First-principles data

Q: What does SevenNet-0 (machine-learned potential) give for Lu₂Nb₂O₉Si [C2/m, #12]?
A: The lowest optical phonon at the zone centre (negative if imaginary) is -93.52 cm⁻¹.